gas-phase proton-transfer reaction MoOClI3 + HI → MoOI4 + HCl
functional: ωB97X-D3(BJ)
distance between the Mo and Cl atoms of the reacting bond in the first reactant: 2.25 Å
first-reactant Mayer bond order for the Mo–Cl bond that undergoes reaction: 1.04
atomic charge of Mo in the first reactant from Hirshfeld population analysis: 0.60 e
length of the reacting H–I bond in the second reactant: 1.61 Å
Mayer's bond order for the reacting hydrogen-iodine bond in the second-listed reactant: 0.99

gas-phase proton-transfer reaction SiH2ClN(CH3)2 + HCl → SiHCl2N(CH3)2 + H2
functional: transition-state theory with Eckart tunneling on PW6B95-D3(BJ)//ωB97X-D3(BJ)
remark: the same calculation in ωB97M-V missed its lab check on rates
log₁₀ of the rate coefficient in cm³ molecule⁻¹ s⁻¹ at 100 °C in the high-pressure limit: -30.3
log₁₀ of the rate coefficient in cm³ molecule⁻¹ s⁻¹ at 200 °C in the high-pressure limit: -26.6
log₁₀ of the rate coefficient in cm³ molecule⁻¹ s⁻¹ at 300 °C in the high-pressure limit: -24.2
log₁₀ of the rate coefficient in cm³ molecule⁻¹ s⁻¹ at 400 °C in the high-pressure limit: -22.4

reaction Ni(CH2CHCH2)2* + H* → Ni(CH2CHCH2)* + CH3CHCH2* on Ni-terminated δ-Ni2Si(100) (axes b < a < c) precovered with 7.6 H per nm², 1.05 nm² surface supercell
functional: r2SCAN+rVV10//rev-vdW-DF2
remark: the same calculation in rev-vdW-DF2 missed its lab check on clean surfaces' barriers; the layer rearranges into a higher form than its reference, and a lower one may exist; it binds differently on the clean surface
change in transition-state energy from the clean surface, with both energies relative to the gas: 0.51 eV

indium zinc oxide (amorphous, 2 In per 1 Zn), O atom (of a hydroxyl; neighbours Zn at 2.12 Å (which has 4 O), In at 2.13 Å (5 O), In at 2.25 Å (6 O); H at 1.023 Å; 1.02 Å from the defect) at interstitial H (charge +1; as a hydroxyl; nearest metals In at 2.6 Å, In at 2.7 Å, In at 2.7 Å, Zn at 2.8 Å and In at 2.9 Å)
functional: r2SCAN
remark: such values missed their lab check; a learned potential made the glass; includes a lasting rearrangement of the glass
¹⁷O quadrupole coupling constant (C_Q): -3.03 MHz
EFG asymmetry parameter η: 0.18

GaN (10-10) face with all top gallium sites singly occupied by OH and all top nitrogen sites singly occupied by hydrogen, Hf atom (in C8H25HfN4; bonded to 4 N, and to 2 O of the surface) of reacted Hf(NMe2)4 (split into C6H18HfN3 (on O) and C2H7N (with H from the slab, with no bond to the surface)), coverage 1.01 × 10¹⁴ cm⁻²
functional: r2SCAN+rVV10
remark: other products may be lower
shortest Hf–N bond length: 2.06 Å
maximum Hf–N bond length: 2.60 Å
minimum adsorbate–substrate bond length d(Hf–O): 2.02 Å
d_max(Hf–O) to the surface: 2.39 Å
perpendicular height above the outermost heavy atom of the adsorbate-free substrate: 1.6 Å

Ta in Im-3m, Pd on Ta's site at the ⟨100⟩ edge dislocation, Burgers vector ⟨100⟩, line along ⟨011⟩, glide plane (011), one defect per 9.3 Å of line
functional: PBEsol
remark: the same calculation in r2SCAN missed its lab check
Eb to the dislocation, positive if attractive: 0.78 eV

otherwise H-passivated C(111) diamond surface, reaction B(CH3)3(g) → B(CH3)2* + CH3* (dissociative adsorption) at two neighbouring top atoms (bare C and bare C), surface cell area 0.88 nm²
functional: r2SCAN+rVV10
transition-state interatomic distance of the B–C bond made in the reaction: 1.75 Å
R(C-C) in the transition-state geometry, new bond: 2.20 Å
transition-state interatomic distance of the B–C bond broken in the reaction: 1.80 Å
lower bound on ν_imag at the transition state: 459 1/cm

alpha-alumina in R-3c, No. 167, Ga–Mg defect pair (Ga_Al–Mg_Al), charge +1, spin 1, about C1 symmetry, nucleus: O with 3 Al at 1.83 to 1.92 Å and 1 Mg at 1.96 Å, 4.24 Å from the atom with the most spin
functional: DD-PBE0 on HSE06 geometries
isotropic ¹⁷O hyperfine constant A_iso: -5.92 MHz
¹⁷O anisotropic hfi parameter (A∥ − a)/2: -6.93 MHz
spin-up minus spin-down electron count in the atom's Voronoi cell: 0.075 electrons